Calculated properties

According to r2SCAN, AuCuAg in P3m1 has a ρ_calc of 13.03 g/cm3, a mean nearest-neighbour (NN) spacing of 2.657 Å, an a-axis lattice constant of 4.420 Å, a c-axis lattice parameter of 2.775 Å and an average distance from the Ag site to its 11 nearest neighbors of 2.834 Å.
At the r2SCAN level, AuSbTe in C2/c shows a lowest zone-center optical phonon frequency (negative if imaginary) of 37.16 1/cm, a Tr(κ_L)/3 at 300 K of 2.238 W m⁻¹ K⁻¹ and a direction-averaged lattice contribution to the thermal conductivity at 300 K with every element isotopically pure of 2.247 W m⁻¹ K⁻¹.
At the HISS level, NaSmO2 in I41/amd shows a total magnetic moment per atom of 1.25 μB/atom.
According to GAM, Ag3In in P-6m2 (cell parameters taken from Ag3Al) has a density of states N(E) averaged over approximately E_F ± 0.2 eV of 0.248 states/eV per atom and an average Fermi velocity of 11.06 10⁵ m/s.
According to optB88-vdW, LiCdPTe4 in I-4 (remark: without LO-TO splitting) has a top zone-centre optical mode of 333 1/cm.
According to PBEsol, AgCu2I4 in P-42m ((001) biaxial strain, ε = +1.2%) (remark: doubtful: the average over energy may be far from the value at the Fermi level itself, and can even change the other way) has a density of states N(E) averaged over approximately E_F ± 0.2 eV of 0.706 states/eV per atom.
According to PBEsol, BaRh3B2 in P6/mmm ((0001) biaxial strain, ε = +1%) has a V/N of 13.9 Å3/atom.
At the HSE06 level, cuprous oxide (Cu2O) in P43212 (remark: doubtful: it includes the strain energy of another functional's geometry) shows a relative total energy (Pn-3m phase taken as zero) of 145.1 meV/atom.